CsCr(SO₄)₂ in C2/m; derived from a symmetry test for piezoelectricity; figure of merit for sensing in a substrate-clamped film 0.0 GV/m
chromium metaphosphate in Cc; derived from Berry phases under strain for piezoelectricity (r2SCAN+U, with HSE06's ε∞); figure of merit for sensing in a substrate-clamped film 2.0 GV/m
TlCr(SO₄)₂ in C2/m; derived from a symmetry test for piezoelectricity; figure of merit for sensing in a substrate-clamped film 0.0 GV/m